First-principles data

Crystal  Symmetry  System  Functional  Remark  Result
Mn₃N₂ (manganese nitride)  R-3c  (0001) face, 9.1 Å slab  AM05  doubtful: it includes the strain energy of another functional's geometry  surface energy per unit area 1.20 J/m2
ZrNiB₄ (zirconium nickel boride)  Cmmm  -  PBEsol  without LO-TO splitting  highest-frequency Γ mode without LO–TO splitting 997 cm^-1
TaRu₅ intermetallic  P-62m  (10-10) face, 8.2 Å slab  MACE-MPA-0 (machine-learned potential)  -  surface energy per unit area 2.81 J/m2
(010)-oriented In₂B₂PAs₃ surface  Cm  5.6 Å slab  r2SCAN  -  EA 4.85 eV
LaAgCuGe₂ (lanthanum silver copper germanide)  I-4m2  (100) face, 8.5 Å slab  r2SCAN  -  electron work function 3.58 eV
CoPt₃ intermetallic  R-3m  (11-20) face, 6.8 Å slab  SevenNet-0 (machine-learned potential)  -  surface energy per unit area 1.92 J/m2
MgCdS₂ (magnesium cadmium sulfide)  P-4m2  Al substituting for Mg (Al_Mg), substituted fraction x = 1/8  HSE06  -  calculated largest energy gap near the Fermi level 2.726 eV; calculated electronic gap between occupied and empty levels 0.000 eV
Ta₂BP  P6₃/mmc  -  PBEsol  -  formation enthalpy -0.91 eV atom⁻¹
LaN2  I4/mmm  -  PET-MAD-S 1.6 (machine-learned potential)  doubtful: the cell is unstable against strain in DFT  C44 41.72 GPa; Hill-averaged Poisson ratio 0.303
TaWMo₃N₅ (tantalum tungsten molybdenum nitride)  P3m1  neutral antisite Ta on the W sublattice (Ta_W), relative to the pure elements, supercell of 40 atoms  r2SCAN  -  defect formation energy -2.33 eV
Hf₄NiGe₄ (hafnium nickel germanide)  C2/m  W substituting for Hf (W_Hf) (14-fold site), substituted fraction x = 1/12  r2SCAN  -  substitution energy 2.40 eV
YCuSi  P63/mmc  -  r²SCAN+SOC  -  density of states N(E) averaged over approximately EF ± 0.4 eV 0.415 states/eV per atom